Calculated properties

intermetallic SrMgZnGa2 (No. 119), Cd substitutional on Ga, substituted fraction x = 1/10
functional: GAM
mean density of states in a window of roughly ±0.4 eV centred on E_F: 0.448 states/eV per atom

Ag2Pd4Al (P1)
functional: r²SCAN
cell volume per atom: 15.4 A^3/atom

intermetallic RuCo2Al(110) surface (No. 225), 8.2 Å thin film
functional: r²SCAN
total magnetic moment per atom: 1.19 μ_B/atom

Ti2Ru5Al3 (P2/m)
functional: PET-OMat-S (machine-learned potential)
cell volume per atom: 14.0 A^3/atom

intermetallic TiMnFeAl (No. 216)
functional: r²SCAN
remark: doubtful
total magnetic moment per atom: 1.04 μ_B/atom

ordered Ta0.5Nb0.5As (No. 44), neutral Nb vacancy, 36-atom supercell at -2.4% (001) epitaxial strain, {001} in tetragonal indexing
functional: PBEsol
average outward displacement of the defect's nearest neighbors: -0.078 angstrom
maximum host-atom displacement Δr_max: 0.107 angstrom

Ca2PbI6 (calcium lead iodide) (No. 162), isolated sheet, 2 ML
functional: MACE-MPA-0+D3(BJ) (machine-learned potential)
cleavage energy E_cl: 0.18 J m⁻²

RuRh3 (Pm-3m)
functional: PBEsol
calculated band gap: 0.00 eV

Ga3Al2P4Sb (Imm2), neutral Ga-on-Al antisite (next to 2 P and 2 Sb), 50-atom cell, from the pure elements
functional: HSE06
E_f: 0.24 eV

CoFe (Pm-3m), (110) surface, 4.0 Å film
functional: HSE06
total magnetic moment per atom: 2.49 μ_B/atom

Zr2WSi2 (zirconium tungsten silicide) (No. 127), neutral Si vacancy, supercell size: 30 atoms
functional: HSE06
mean density of states in a window of roughly ±0.4 eV centred on E_F: 0.338 states/eV per atom

YRh4Ge2 (yttrium rhodium germanide) (No. 136)
functional: HSE06
remark: doubtful: it includes the strain energy of another functional's geometry
formation energy per atom: -0.87 eV atom⁻¹

1T-PdTe2, Cu substitutional on Pd, substituted fraction x = 1/9
functional: r²SCAN
length of lattice vector a: 4.063 angstrom
unit-cell edge length c: 5.216 angstrom
mean distance between the dopant and its 6 nearest neighbours: 2.719 angstrom
ΔV_atom/V_atom: -0.445 %

Al6AsSb5 (No. 5)
functional: B3LYP
calculated largest gap near E_F: 2.335 eV
calculated energy of the lowest unoccupied state relative to the highest occupied state: 2.335 eV

Ti2TaWCo8Ni4 (No. 42)
functional: PET-OMat-S (machine-learned potential)
G_VRH: 115.6 GPa
Young's modulus (Voigt–Reuss–Hill average): 293.6 GPa
maximum zone-centre phonon frequency ω_max of the modelled cell: 284.5 cm⁻¹
ΔH_mix relative to TiTaCo4Ni2 (Pmm2) and TiWCo4Ni2 (Pmm2): -1.529 meV/atom
VRH Poisson's ratio: 0.270
polycrystalline longitudinal sound velocity: 5.952 km s⁻¹

BaGdO2 (barium gadolinium oxide) (No. 166), (11-20) facet, 5.3 Å thin film
functional: HSE06
remark: doubtful: it includes the strain energy of another functional's geometry
surface formation energy: 0.93 J m⁻²